First-principles data

| compound | method | remark | result |
|---|---|---|---|
| single H trapped at an O vacancy in amorphous In–Hf–O with an In:Hf cation ratio of 5:1 | DFT-HSE06 | a learned potential made the glass; not checked against measurements; leaves out levels buried in the valence band; some of its traps are shallow in r2SCAN, and may ionise in a larger cell | σ of the occupied KS defect level over sites, charge -1 0.41 eV |
| H at an interstitial site in amorphous In-Sn oxide (In:Sn = 5:1 at. ratio) | HSE06 (relaxed in HSE06) | a learned potential made the glass; not checked against measurements; leaves out levels buried in the valence band; some of its traps are shallow in r2SCAN, and may ionise in a larger cell | σ over sites of the occupied KS defect-level energy (q = -1, OH beside two trapped electrons) 0.22 eV |
| an O vacancy in amorphous In-Ge oxide (In:Ge = 5:1) | HSE06 (relaxed in HSE06) | a learned potential made the glass; probably too shallow; leaves out levels buried in the valence band; some of its traps are shallow in r2SCAN, and may ionise in a larger cell | σ of the occupied KS defect level over sites, charge 0 0.41 eV |
| one H atom captured in an O vacancy in a-InHfZnO_x (In:Hf:Zn = 3:1:2) | DFT-r2SCAN | a learned potential made the glass; not checked against measurements; leaves out levels buried in the valence band; some of its traps are shallow in r2SCAN, and may ionise in a larger cell | σ of the occupied KS defect level over sites, charge -1 0.35 eV |
| one H atom captured in an O vacancy in a-InAlZnO_x (In:Al:Zn = 3:1:2) | DFT-HSE06 | a learned potential made the glass; not checked against measurements; leaves out levels buried in the valence band; some of its traps are shallow in r2SCAN, and may ionise in a larger cell | σ of the occupied KS defect level over sites, charge -1 0.26 eV |
| H at an interstitial site in amorphous In-Al oxide (In:Al = 2:1 at. ratio) | DD-PBE0 | a learned potential made the glass; not checked against measurements; leaves out levels buried in the valence band; some of its traps are shallow in r2SCAN, and may ionise in a larger cell | σ over sites of the occupied KS defect-level energy (q = -1, OH beside two trapped electrons) 0.49 eV |